DFT results

At the revPBE level, a film with its surfaces parallel to the (111) planes of cobalt disilicide (CoSi2) (~12 Å thick, outermost Si replaced by Cu) (remark: doubtful) shows an electronic density of states near the Fermi level (within about 0.2 eV) of 0.457 states/eV per atom.